DFT results

Task: estimate the r2SCAN result for YMgAuGa in F4̄3m, no. 216.
Answer: interband part of Im ε(ω) at a photon energy of 3 eV 11 and interband part of Im ε(ω) at a photon energy of 5 eV 4.6

Task: estimate the r2SCAN result for Ba₂Ag₃Au₄In in P4̄m2, no. 115.
Answer: interband part of Im ε(ω) at a photon energy of 3 eV 4.4 and interband part of Im ε(ω) at a photon energy of 5 eV 5.0